As measured, unstrained NaNO2 (Imm2) has an optical gap of 3.14 eV (293 K). SCAN predicts that NaNO2 (Imm2) (uniaxial strain ∥ [010]: -1%) has a computed lowest direct band-gap energy E_dir of 3.030 eV.
PET-OMat-S (machine-learned potential) gives Mg3ZnO4 (C2/m) ((001) plane strained biaxially by +0.5%) (remark: without LO-TO splitting) a maximum zone-center phonon frequency (no LO-TO splitting) of 535 cm-1.
r2SCAN+rVV10 predicts that In2PAs (R3m) ((0001) plane strained biaxially by +2.4%) (remark: doubtful: it includes the strain energy of another functional's geometry) has an energy difference ΔE with respect to the unstrained lattice of 26.75 meV atom⁻¹.
In the lab, GaP0.5As0.5 (alloy, F-43m) shows a smallest direct gap of 2.04 eV (polycrystal, 1e+17 carriers per cm³, 300 K, electroreflectance). HSE06@PBE predicts that CuAu-ordered Ga2PAs (P-4m2) (ε_biax = +2% in the (100) plane, all other strains zero) has a computed lowest direct band-gap energy E_dir of 1.151 eV.
LDA predicts that Ge3C5 (Cm) has an average volume per atom of 12.3 A^3/atom.
PBE predicts that zinc-blende SiGe ((110) plane strained biaxially by +2.4%) has an energy difference ΔE with respect to the unstrained lattice of 13.31 meV atom⁻¹ and an average in-plane stress (tensile positive) of 3.884 GPa.
LDA gives Sc2GaAlO6 (P-6m2) a bulk modulus K of 216 GPa.
PET-OMat-S (machine-learned potential) predicts that Li6CS (P-6m2) has a lowest q = 0 optical phonon frequency ν_opt (minus sign if imaginary) of 119.6 cm-1.
PET-OMat-S (machine-learned potential) gives Mn6GaBi (P-6m2) a bulk modulus K of 71 GPa.
LAK gives NbTi2W3N6 (P3m1) an electronic density of states near the Fermi level (within about 0.4 eV) of 0.390 states/eV per atom.
RPBE gives Cs2TaNbS6 (Fm-3m) an average volume per atom of 24.9 A^3/atom.
r2SCAN gives H2TaNbSe6 (Fm-3m) (at 4 GPa) a lattice parameter a of 9.818 Å, a calculated density of 5.262 g cm⁻³, a nearest-neighbor distance averaged over all atoms of 2.655 Å and a mean bond length between the H site and its 12 nearest neighbours of 3.471 Å.
PBEsol predicts that PtPdGeSi (Pm) has an electronic density of states near the Fermi level (within about 0.2 eV) of 0.247 states/eV per atom.
WC predicts that PbTiO2Se (P4/mmm) (on the lattice of PbTiO2S) has a computed bandgap of 0.00 eV.
PBEsol gives Ni3Zn3GaSb (Amm2) (at 4 GPa) an average volume per atom of 13.1 A^3/atom.
r2SCAN+rVV10 predicts that GaAl5P3As3 (P3m1) has a CBM effective mass of 0.33 mₑ.